Computed values

clean (001) surface of monoclinic HfO2, ordered monolayer of the thiol C8H18S (R-SH → RS* + H*, R = octyl, H* on a surface anion), molecular coverage 3.79 nm⁻², 1 per periodic cell by rev-vdW-DF2 (remark: this kind of calculation missed its lab check; such tilts were far too large) => θ_tilt of the chains (vs surface normal) 49 degrees
clean Co(0001), ordered monolayer of the phosphonic acid C8H19O3P (R-PO(OH)2 → RPO3* + H2, R = octyl), molecular coverage 3.81 nm⁻², 1 per periodic cell by rev-vdW-DF2 (remark: this kind of calculation missed its lab check; such tilts were far too large) => θ_tilt of the chains (vs surface normal) 47 degrees
clean Cu2O(111) surface, ordered monolayer of the amine C10H6F17N (R-NH2 → RNH2*, R = 1H,1H,2H,2H-perfluorodecyl), molecular coverage 3.23 nm⁻², 1 per periodic cell by rev-vdW-DF2 (remark: this kind of calculation missed its lab check; such tilts were far too large; a non-stoichiometric surface may be more stable; includes a rearrangement of the surface) => θ_tilt of the chains (vs surface normal) 38 degrees
bare Cu(111), ordered monolayer of the phosphonic acid C18H39O3P (R-PO(OH)2 → RPO3H* + ½ H2, R = octadecyl), 4.55 molecules per nm², 1 per cell by rev-vdW-DF2 (remark: this kind of calculation missed its lab check; such tilts were far too large) => θ_tilt of the chains (vs surface normal) 40 degrees
clean W(110), ordered monolayer of the phosphonic acid C10H6F17O3P (R-PO(OH)2 → RPO3H* + ½ H2, R = 1H,1H,2H,2H-perfluorodecyl), molecular coverage 2.83 nm⁻², 1 per periodic cell by rev-vdW-DF2 (remark: this kind of calculation missed its lab check; such tilts were far too large) => θ_tilt of the chains (vs surface normal) 48 degrees
bare Au(111), ordered monolayer of the phosphonic acid C10H6F17O3P (R-PO(OH)2 → RPO3H* + ½ H2, R = 1H,1H,2H,2H-perfluorodecyl), 2.29 molecules per nm², 1 per cell by rev-vdW-DF2 (remark: this kind of calculation missed its lab check; such tilts were far too large; without the herringbone reconstruction) => θ_tilt of the chains (vs surface normal) 57 degrees
bare Pt(111), ordered monolayer of the thiol C8H18S (R-SH → RS* + ½ H2, R = octyl), 5 molecules per nm², 1 per cell by rev-vdW-DF2 (remark: this kind of calculation missed its lab check; such tilts were far too large) => θ_tilt of the chains (vs surface normal) 31 degrees
clean (-111) surface of monoclinic ZrO2, ordered monolayer of the sulfonic acid C8H18O3S (R-SO3H → RSO3* + H*, R = octyl, H* on a surface anion), molecular coverage 2.25 nm⁻², 1 per periodic cell by rev-vdW-DF2 (remark: this kind of calculation missed its lab check; such tilts were far too large) => θ_tilt of the chains (vs surface normal) 68 degrees
clean Mo(110), ordered monolayer of the phosphonic acid C8H19O3P (R-PO(OH)2 → RPO3H* + ½ H2, R = octyl), molecular coverage 4.77 nm⁻², 1 per periodic cell by rev-vdW-DF2 (remark: this kind of calculation missed its lab check; such tilts were far too large) => θ_tilt of the chains (vs surface normal) 35 degrees
clean Ta(110), ordered monolayer of the thiol C12H26S (R-SH → RS* + ½ H2, R = dodecyl), molecular coverage 4.35 nm⁻², 1 per periodic cell by rev-vdW-DF2 (remark: this kind of calculation missed its lab check; such tilts were far too large) => θ_tilt of the chains (vs surface normal) 37 degrees
clean Ir(111), ordered monolayer of the phosphonic acid C8H19O3P (R-PO(OH)2 → RPO3H* + ½ H2, R = octyl), molecular coverage 5.24 nm⁻², 1 per periodic cell by rev-vdW-DF2 (remark: this kind of calculation missed its lab check; such tilts were far too large) => θ_tilt of the chains (vs surface normal) 20 degrees
bare Ru(0001), ordered monolayer of the carboxylic acid C11H5F17O2 (R-COOH → RCOO* + ½ H2, R = 1H,1H,2H,2H-perfluorodecyl), 2.27 molecules per nm², 1 per cell by rev-vdW-DF2 (remark: this kind of calculation missed its lab check; such tilts were far too large) => θ_tilt of the chains (vs surface normal) 57 degrees
clean Ag(111), ordered monolayer of the phosphonic acid C12H27O3P (R-PO(OH)2 → RPO3H* + ½ H2, R = dodecyl), molecular coverage 3.47 nm⁻², 1 per periodic cell by rev-vdW-DF2 (remark: this kind of calculation missed its lab check; such tilts were far too large) => θ_tilt of the chains (vs surface normal) 53 degrees
clean TiN(100) surface, ordered monolayer of the carboxylic acid C11H5F17O2 (R-COOH → RCOO* + ½ H2, R = 1H,1H,2H,2H-perfluorodecyl), molecular coverage 2.8 nm⁻², 1 per periodic cell by rev-vdW-DF2 (remark: this kind of calculation missed its lab check; such tilts were far too large) => θ_tilt of the chains (vs surface normal) 48 degrees
bare α-Al2O3(0001), ordered monolayer of the sulfonic acid C4H10O3S (R-SO3H → RSO3* + H*, R = butyl, H* on a surface anion), 5.11 molecules per nm², 1 per cell by rev-vdW-DF2 (remark: this kind of calculation missed its lab check; such tilts were far too large) => θ_tilt of the chains (vs surface normal) 37 degrees
bare anatase TiO2(101), ordered monolayer of the thiol C8H18S (R-SH → RS* + H*, R = octyl, H* on a surface anion), 2.58 molecules per nm², 1 per cell by rev-vdW-DF2 (remark: this kind of calculation missed its lab check; such tilts were far too large; protons moved, so the layer isn't quite the equation's product) => θ_tilt of the chains (vs surface normal) 63 degrees